First-principles data

At the DD-PBE0 on HSE06 geometries level, N on O's site next to Zn on In's site in bixbyite In2O3 (Ia-3) (charge +2, spin 1, on the In site with 6 O at a mean 2.19 Å, about C1 symmetry, nucleus: In with 5 O at 2.09 to 2.19 Å, 3.4 Å from the atom with the most spin) (remark: the isotropic part lacks core polarization) shows an isotropic hyperfine coupling constant a_iso for ¹¹⁵In of 1.77 MHz and a ¹¹⁵In dipolar hyperfine coupling T (A∥ = A_iso + 2T) of 2.77 MHz.